- bare Co(0001) versus amorphous SiO2 with 4.1 OH per nm², initial uptake of trichloro(cyclopentadienyl)hafnium with no inhibitor, precursor at 10 Pa: transition-state theory on r2SCAN+rVV10 (no better than guessing on published processes) (remark: this method missed its lab check on sticking probabilities; first steps on ideal surfaces, not a film's selectivity; one patch of a glass that a learned potential made; the slab has a lower form; this approach missed its lab check on selectivity; uptake on Co(0001) may be too high; uptake on SiO2 may be too low) lg of the substrate-to-substrate uptake rate ratio, Co(0001) divided by SiO₂, T = 150 °C 1.2, lg of the substrate-to-substrate uptake rate ratio, Co(0001) divided by SiO₂, T = 250 °C 2.2, lg of the substrate-to-substrate uptake rate ratio, Co(0001) divided by SiO₂, T = 350 °C 2.6